- 4H-SiC (P63mc), interstitial Co, 4H polytype, charge 0, spin 1/2, about Cs symmetry, nucleus: C with 4 Si at 1.81 to 1.95 Å and 1 Co at 1.98 Å, 1.98 Å from the atom with the most spin: PBEsol on HSE06 geometries (remark: this charge is never the stable one) A_iso(¹³C) -1.53 MHz, dipolar ¹³C hyperfine coupling constant T (A∥ = a_iso + 2T) 3.77 MHz, N↑ − N↓ in the atom's Voronoi cell 0.035 electrons